r2SCAN+rVV10 gives Ta2Se3 (P21/m, No. 11) a total magnetic moment per atom of 0.00 μB per atom. HSE06 gives lanthanum rhodate (Cmcm, No. 63) a calculated electronic band gap of 2.48 eV. Measurements on LaRhO3 (perovskite, Pnma) find a band gap of 1.6 eV (approximate value).